First-principles data

Within r2SCAN+rVV10, TiO2 (rutile phase, 8-f.u. supercell, 1 Ti replaced with Zr) (P-1 film, (101) orientation, epitaxially clamped to RuO2) (remark: not checked against measurements; for one orientation of the dopants) is found to have an effective coordination number of Zr of 6, a max. Zr displacement from ideal site of 0.00 Å and a max. O displacement from ideal site of 0.16 Å.
Within r2SCAN+rVV10, antipolar orthorhombic (Pbca) HfO2 with Zr on 75% of the cation sites, with the dopants filling adjacent cation planes in turn, normal to the polar phase's a axis (stress-free, Zr24Hf8O64 cell) is found to have an effective coordination number of Zr of 6.8, an average bond length l_av of Zr of 2.149 Å, an effective coordination number of Hf of 6.9, an average bond length l_av of Hf of 2.136 Å, an effective coordination number of O of 3.5 and an average bond length l_av of O of 2.144 Å.
Within r2SCAN+rVV10, polar orthorhombic (Pca21) ZrO2 ((111) thin film under -1% biaxial strain) is found to have an effective coordination number of Zr of 6.8, an average bond length l_av of Zr of 2.140 Å, an effective coordination number of O of 3.4 and an average bond length l_av of O of 2.139 Å.
Within r2SCAN+rVV10, polar orthorhombic (Pca21) ZrO2 with uncompensated vacancies on 3.12% of the O sites ((111) film at +2% biaxial strain, Zr32O62 cell) is found to have an effective coordination number of Zr of 6.4, an average bond length l_av of Zr of 2.152 Å, an effective coordination number of O of 3.4 and an average bond length l_av of O of 2.152 Å.
polar Pca2₁ ZrO2 with anion-site N at 3.12% and charge-compensating O vacancies at 1.56% of the O sites ((111) thin film biaxially strained by +2%, Zr32O61N2 simulation cell) was studied in r2SCAN+rVV10, where its effective coordination number of Zr equals 6.5, its average bond length l_av of Zr equals 2.155 Å, its effective coordination number of O equals 3.3, its average bond length l_av of O equals 2.155 Å, its effective coordination number of N equals 3.7 and its average bond length l_av of N equals 2.151 Å.
Within r2SCAN+rVV10, cation-deficient rocksalt GaN with 12.5% Zr and 4.17% compensating vacancies on the cation sublattice (unstressed, disorder represented by a single Ga40Zr6N48 quasirandom cell) is found to have an effective coordination number of Zr of 5.8, an average bond length l_av of Zr of 2.184 Å, an effective coordination number of Ga of 5.7, an average bond length l_av of Ga of 2.104 Å, an effective coordination number of N of 5.5 and an average bond length l_av of N of 2.116 Å.
perovskite CaTiO3 with 6 Zr for Ti in 8 formula units (one quasi-random cell, stress-free, space group P21) was studied in r2SCAN+rVV10 (remark: not checked against measurements), where its effective coordination number of Zr equals 6, its max. Zr displacement from ideal site equals 0.03 Å, its mean distance between titanium and its coordinating neighbours equals 1.954 Å, its shortest Ti–X bond (X = any bonded atom) equals 1.836 Å, its effective coordination number of Ti equals 5.3 and its max. Ti displacement from ideal site equals 0.13 Å.
antipolar orthorhombic (Pbca) HfO2 with Zr on 50% of the cation sites, with the dopants filling adjacent cation planes in turn, normal to the polar phase's a axis (stress-free, Hf16Zr16O64 cell) was studied in r2SCAN+rVV10, where its effective coordination number of Zr equals 6.8, its average bond length l_av of Zr equals 2.148 Å, its effective coordination number of Hf equals 6.9, its average bond length l_av of Hf equals 2.136 Å, its effective coordination number of O equals 3.5 and its average bond length l_av of O equals 2.140 Å.